DFT results

formula	symmetry	case	method	calculated lowest direct bandgap [eV]	measured
InAlO3	P6_3/mmc	-0.75% isotropic strain within the (0001) plane	DFT (r2SCAN)	3.412	-
Mg2CrMoO8	Amm2	-	DFT (r2SCAN)	3.002	-
NaLuS2	R-3m	+4.5% uniaxial strain along [1-100], other dimensions held	DFT (PBEsol)	3.075	-
Ga2AlAs3	P3m1	+2% uniaxial strain parallel to [11-20]	DFT (PBE)	0.556	-
Al3GaAs4	P-43m	+4.5% isotropic strain within the (111) plane	DFT (PBEsol)	0.424	unstrained Ga0.25Al0.75As (alloy, F-43m): smallest direct gap 2.42 eV (300 K, Schottky barrier photoresponse)
cubic barium stannate	Pm-3m	-	DFT (PBEsol)	1.312	smallest direct gap 3.5 eV (single crystal, onset of direct absorption, approximate, ellipsometry)
SnGeSi2O8	P1	+0.8% uniaxial strain parallel to [001]	DFT (PBE)	2.933	-
MgInGaSnN4	Pm	-	DFT (PBEsol)	0.519	-
SnSi3	P-4m2	-	HSE06@PBE	1.034	-
ScAlN2	P4/mmm	+2% (110) biaxial strain, out-of-plane dimension fixed	r2SCANh	1.888	-
WMo2S6	Cm	-	HSE06@PBE	1.801	-
GeSi4C5	P3m1	-	HSE06@PBE	3.919	-
VIrSi	F-43m	-	hybrid DFT (HSE06)	1.957	-
LiInHf2O6	R3	-1% uniaxial strain parallel to [0001]	PBE0@PBE	6.671	-
LaScAl2O6	P-3m1	in the unit cell of LaYAl2O6	hybrid DFT (HSE06)	5.136	-
Bi3SbTe6	Pm	[100] axis strained by +2.4%, remaining dimensions unchanged	hybrid DFT (HSE06)	0.670	-